{"formula": "W-Mo-Ru compound WMo2Ru3", "sg": "P-6m2, #187", "case": "(11-20) slab, 8.2 Å film", "xc": "LDA", "remark": "doubtful: it includes the strain energy of another functional's geometry", "surface energy [J/m2]": 3.29}
{"formula": "magnesium iron germanide (MgFe6Ge6)", "sg": "P6/mmm, #191", "case": "(10-11) slab, 3.8 Å film", "xc": "r2SCAN", "remark": "doubtful", "surface energy [J/m2]": 1.28}